{"formula": "monoclinic RbOsO₄F", "sg": "C2/m", "xc": "DFT-r2SCAN", "E above hull [meV per atom]": 0.0, "cohesive energy [eV atom⁻¹]": 4.57, "density [g/cm^3]": 3.77, "SOC-corrected formation energy [eV atom⁻¹]": -1.557}
{"formula": "tetragonal Na₅Co₂S₄Br", "sg": "I4mm", "xc": "DFT-r2SCAN", "n-type DOS effective mass [m0]": 10, "effective density of states at the conduction band edge at room temperature [per cm³]": 8.5e+20, "energy separation to the next conduction band of the same spin [eV]": 0.02, "effective mass of a hole (m*h) [m0]": 2.6, "density-of-states mass md* for holes [m0]": 11, "valence-band effective DOS at room temperature [per cm³]": 8.9e+20}